Simulation summary

Compound; Space group; System; Theory; Remark; Result
tetragonal DyPtSi₃ (dysprosium platinum silicide); I4mm, no. 107; -; r2SCAN meta-GGA; -; V/N 17.4 A^3/atom
cubic Sc-Au-Al compound ScAu₄Al; F4̄3m, no. 216; -; DFT (PBEsol); -; compression modulus 138 GPa
tetragonal Ba₂IrO₄ (barium iridium oxide); I4/mmm, no. 139; ε_biax = -0.5% in the (110) plane; LAK; -; electronic DOS in a window of about ±0.2 eV centered on the Fermi energy 0.502 states/eV per atom
tetragonal BaMgZrSe₄ (barium magnesium zirconium selenide); P4/nbm, no. 125; ε_biax = +0.8% in the (001) plane; HSE06 hybrid DFT; -; calculated E_gap 3.37 eV
tetragonal Ta-Ti-Ru compound TaTi₂Ru; P4/mmm, no. 123; -; DFT (PBEsol); -; "electronic DOS in a window of about ±0.2 eV centered on the Fermi energy 0.884 states/eV per atom; average Fermi velocity 4.042 10⁵ m/s; VRH shear modulus G 80.59 GPa; E_VRH 211.4 GPa; second-order elastic constant C11 335.6 GPa; second-order elastic constant C12 121.8 GPa"
orthorhombic MgCs₂BrClI₂; Immm, no. 71; -; DFT-LDA; -; electron band mass 0.37 m_0
Al6P2As3Sb; P-4m2; -; HISS; doubtful; directionally averaged hole effective mass (harmonic mean) 0.404 m_0
rhombohedral HgCd₄S₄Se; R3m, no. 160; -; r2SCAN meta-GGA; -; electron band mass 0.09 m_0